formula; functional; remark; vertical distance across the interface [Å]
Pt3Sn(111) on InTaO4(010) (wolframite structure); r2SCAN+rVV10; -; 2.09
Pd(111) on Si-ended Ti3SiC2(0001) (312 MAX structure); r2SCAN+rVV10; -; 1.79
Ti(0001) on a SnO2(110) substrate; r2SCAN+rVV10; the interface didn't stay intact; 0.87
Hf(0001) on a BeO(10−10) substrate; r2SCAN+rVV10; -; 2.23
Al3Sc(111) on a TiAl-terminated Ti3AlC(001) substrate; r2SCAN+rVV10; -; 2.31
Ir(111) on a SnO2(110) substrate; r2SCAN+rVV10; -; 1.86
TiAl(101) on a Ti-terminated Ti3SiC2(0001) substrate; r2SCAN+rVV10; -; 2.47
CuPd(110) on ThO2(110) (fluorite structure); r2SCAN+rVV10; -; 2.30